{"compound": "Ba2DyBiO6", "space_group": "Fm-3m", "system": "at 8 GPa", "method": "r²SCAN", "net magnetic moment μ [Bohr magnetons per atom]": 0.50}